First-principles data

crystal & space group & case & functional & remark & result \\
\hline
Ca$_x$Sr$_{1-x}$V$_4$O$_9$ (x = 0.375) & P4/n & random alloy & r²SCAN+U & - & mean abs. μ$_{spin}$ in V spheres 0.70 Bohr magnetons \\
ZnV1.5Rh0.5O4 & I41/a & random alloy & r²SCAN+U & - & mean abs. μ$_{spin}$ in V spheres 1.51 Bohr magnetons \\
Sr3VTiO7 & I4/mmm & random alloy & r²SCAN+U & - & mean abs. μ$_{spin}$ in V spheres 0.75 Bohr magnetons \\
Fe0.75Mn0.25Si & P213 & random alloy & DFT-r2SCAN & - & mean abs. μ$_{spin}$ in Mn spheres 2.27 Bohr magnetons; mean abs. μ$_{spin}$ in Fe spheres 1.17 Bohr magnetons; mean abs. μ$_{spin}$ in Si spheres 0.08 Bohr magnetons \\
Mg$_x$V$_{1-x}$S (x = 0.938) & Fm-3m & random alloy & DFT-r2SCAN & - & mean abs. μ$_{spin}$ in V spheres 2.44 Bohr magnetons \\
La$_x$Y$_{1-x}$VO$_3$ (x = 0.25) & P2$_1$/c & random alloy & r²SCAN+U & - & mean abs. μ$_{spin}$ in V spheres 1.51 Bohr magnetons \\
Ti$_x$V$_{1-x}$O$_2$ (x = 0.75) & Pbca & random alloy & DFT-r2SCAN & - & mean abs. μ$_{spin}$ in V spheres 0.74 Bohr magnetons \\
(Fe$_x$Ga$_{1-x}$)$_2$O$_3$ (x = 0.625) & R-3c & random alloy & r²SCAN+U & - & mean abs. μ$_{spin}$ in Fe spheres 3.91 Bohr magnetons; mean abs. μ$_{spin}$ in O spheres 0.08 Bohr magnetons \\
Zn$_x$Ni$_{1-x}$O (x = 0.625) & P6$_3$mc & random alloy & DFT-r2SCAN & The cell didn't keep the structure that is given, since it was strained by 4%, so its values are those of a distorted form & mean abs. μ$_{spin}$ in Ni spheres 1.56 Bohr magnetons; mean abs. μ$_{spin}$ in O spheres 0.05 Bohr magnetons \\
(Ga$_x$Ag$_{1-x}$)$_2$O$_3$ (x = 0.9585) & C2/m & random alloy & DFT-r2SCAN & - & mean abs. μ$_{spin}$ in Ag spheres 0.79 Bohr magnetons \\
Ca$_x$Y$_{1-x}$VO$_3$ (x = 0.5) & Pnma & random alloy & r²SCAN+U & - & mean abs. μ$_{spin}$ in V spheres 1.16 Bohr magnetons \\
(Ba$_x$Ca$_{1-x}$)$_2$CuO$_3$ (x = 0.35) & Immm & random alloy & DFT-r2SCAN & - & mean abs. μ$_{spin}$ in Cu spheres 0.45 Bohr magnetons \\
Ni$_3$Pt$_{0.75}$Al$_{0.25}$ & Pm-3m & random alloy & DFT-r2SCAN & - & mean abs. μ$_{spin}$ in Ni spheres 0.74 Bohr magnetons; mean abs. μ$_{spin}$ in Pt spheres 0.31 Bohr magnetons \\
Ni$_x$Ca$_{1-x}$Nb$_2$O$_6$ (x = 0.75) & Pbcn & random alloy & r²SCAN+U & - & mean abs. μ$_{spin}$ in Ni spheres 1.71 Bohr magnetons \\
Co2FeAl0.75Si0.25 & Fm-3m & random alloy & DFT-r2SCAN & - & mean abs. μ$_{spin}$ in Co spheres 1.36 Bohr magnetons; mean abs. μ$_{spin}$ in Fe spheres 2.98 Bohr magnetons; mean abs. μ$_{spin}$ in Al spheres 0.08 Bohr magnetons \\
Sr$_3$VMnO$_7$ & I4/mmm & random alloy & r²SCAN+U & - & mean abs. μ$_{spin}$ in V spheres 0.14 Bohr magnetons; mean abs. μ$_{spin}$ in Mn spheres 3.10 Bohr magnetons \\
YTi$_x$Fe$_{1-x}$O$_3$ (x = 0.5) & Pnma & random alloy & r²SCAN+U & - & mean abs. μ$_{spin}$ in Fe spheres 3.37 Bohr magnetons \\
Cu$_2$Cd$_{0.25}$Fe$_{0.75}$GeSe$_4$ & I-42m & random alloy & DFT-r2SCAN & - & mean abs. μ$_{spin}$ in Fe spheres 3.28 Bohr magnetons \\
Cu$_2$Cd$_{0.5}$Mn$_{0.5}$SnS$_4$ & I-42m & random alloy & DFT-r2SCAN & - & mean abs. μ$_{spin}$ in Mn spheres 4.16 Bohr magnetons \\
Y0.5Gd1.5O3 & Ia-3 & random alloy & DFT-r2SCAN & - & mean abs. μ$_{spin}$ in Gd spheres 6.85 Bohr magnetons \\
Ca$_x$Sr$_{1-x}$Ni$_4$O$_8$ (x = 0.7) & R-3m & random alloy & r²SCAN+U & - & mean abs. μ$_{spin}$ in Ni spheres 0.43 Bohr magnetons \\
Gd2Ti0.75Sn1.25O7 & Fd-3m & random alloy & DFT-r2SCAN & - & mean abs. μ$_{spin}$ in Gd spheres 6.84 Bohr magnetons \\
SrZr$_x$Ru$_{1-x}$O$_3$ (x = 0.5) & Pnma & random alloy & DFT-r2SCAN & - & mean abs. μ$_{spin}$ in Ru spheres 1.13 Bohr magnetons; mean abs. μ$_{spin}$ in O spheres 0.08 Bohr magnetons \\
Sr2Ru0.267Rh0.733O4 & I4/mmm & random alloy & DFT-r2SCAN & - & mean abs. μ$_{spin}$ in Rh spheres 0.40 Bohr magnetons; mean abs. μ$_{spin}$ in Ru spheres 1.39 Bohr magnetons; mean abs. μ$_{spin}$ in O spheres 0.09 Bohr magnetons \\